crystal & symmetry & system & theory & result & experiment \\
\hline
triiron aluminide (Fe3Al) & P63/mmc, hexagonal & - & hybrid DFT (HSE06) & computed E_gap 0.00 eV & Fe3Al (Fm-3m): band gap = 0 eV (metallic, no gap) \\
PtY3Mg3Si2 & P-62m, hexagonal & (10-10) face, thickness t = 12.4 Å & r²SCAN+SOC & surface energy σ 1.35 J/m^2 & - \\
In2AgAuCu & P3m1, trigonal & - & DFT (r2SCAN) & atomic volume 19.6 Å³ per atom & - \\
AuLa2 & Pnma, orthorhombic & - & hybrid DFT (HSE06) & computed E_gap 0.00 eV & - \\